First-principles data

## tetragonal perovskite TiBaO₃, Ti-site Y
r2SCAN meta-GGA results
remark: the perfect host is probably unstable at 0 K
QTAIM charge of the Y atom with the defect in the -1 charge state: 2.17 e

## zinc-blende BP [F4̄3m, #216], B-site Y
r2SCAN meta-GGA results
QTAIM charge of the Y atom with the defect in the +2 charge state: 1.67 e
QTAIM charge of the Y atom with the defect in the +1 charge state: 1.65 e
QTAIM charge of the Y atom with the defect in the 0 charge state: 1.65 e

## Al₇GaN₈ [Cm, #8], Al-site Y, alloy with ordered site occupancy, 2a crystallographic site with 4 adjacent nitrogen atoms, 1.90 Å away on average
r2SCAN meta-GGA results
QTAIM charge of the Y atom with the defect in the 0 charge state: 1.97 e

## GeSi₃ [P4̄m2, #115], Ge-site Y, alloy with ordered site occupancies
r2SCAN meta-GGA results
remark: may be far off, from a poor partition
QTAIM charge of the Y atom with the defect in the 0 charge state: 1.67 e
QTAIM charge of the Y atom with the defect in the -1 charge state: 1.68 e

## zinc-blende ZnSe, Zn-site Y
r2SCAN meta-GGA results
QTAIM charge of the Y atom with the defect in the +1 charge state: 1.93 e

## β-Si₃N₄, Si-site Y
r2SCAN meta-GGA results
remark: this charge state isn't settled
QTAIM charge of the Y atom with the defect in the +2 charge state: 2.10 e
QTAIM charge of the Y atom with the defect in the +1 charge state: 2.08 e